Crystal & Case & Method & Remark & Distance from the attacked Ge to the leaving Se [Å] & Distance from the attacked Ge to the molecule's O [Å] & Distance from the molecule's O to the transferred H [Å] & Distance from the leaving Se to the transferred H [Å] \\
\hline
GeSe₂ glass & reaction Ge-Se + H2O → Ge-OH + H-Se of one molecule with one Ge-Se bond, at one 2.41 Å bond picked for a low transition state, with the attacked Ge bonded to 4 Se, and the leaving Se to 2 Ge at an angle of 108° to the bond, in the product & r2SCAN+rVV10 & a learned potential made the glass & 4.32 & 1.80 & 1.84 & 1.50 \\